Calculated properties

AlGeSe (R-3m, #166) was studied in derived from a calculation of effective masses (r2SCAN on HSE06+D3's structure, without spin-orbit coupling), where its mean hole mass within the layers in r2SCAN equals 0.27 mₑ.

Within r2SCAN meta-GGA, Pb(SCN)Cl (Pnma, #62) is found to have an electronic permittivity of 4.90, a lowest optical vibration at Γ of 24 cm⁻¹ and a highest vibration at Γ, with the longitudinal shift of 2130 cm⁻¹.

LaBiMn<sub>2</sub>O<sub>6</sub> (R3, #146) was studied in r2SCAN meta-GGA, where its mean electron effective mass equals 1.04 electron masses.

Within HSE06 hybrid DFT, CsWO<sub>2</sub>F<sub>3</sub> (Imma, #74) is found to have a calculated band gap of 5.78 eV.